First-principles data

[HSE06] ZrTiSi2 (space group Pmn21) (remark: doubtful: it includes the strain energy of another functional's geometry): formation energy = -0.9 eV per atom
[PBEsol] LiSrAs (space group P4/nmm) (remark: doubtful): mean electronic dielectric constant ε∞ = 10.25, directionally averaged lattice thermal conductivity κL at 300 K = 5.127 W m⁻¹ K⁻¹, κph(300 K) perpendicular to the c axis = 5.817 W m⁻¹ K⁻¹, lattice thermal conductivity parallel to c (300 K) = 3.746 W m⁻¹ K⁻¹, orientation-averaged phonon thermal conductivity at 300 K for isotopically pure material = 5.287 W m⁻¹ K⁻¹, polarization-averaged long-wavelength refractive index = 3.202
[r²SCAN] Cs2I5Cl (space group R-3m): mean electronic dielectric constant ε∞ = 4.199, polarization-averaged long-wavelength refractive index = 2.049
[LDA] AgY2Cd (space group Fm-3m, cubic): second-order elastic constant C44 = 39.54 GPa, polycrystalline Poisson's ratio ν (Hill average) = 0.347, longitudinal wave velocity of the polycrystalline aggregate = 3.941 km s⁻¹, transverse sound velocity vt of the polycrystalline aggregate = 1.908 km s⁻¹, ΘD (elastic) = 224.2 K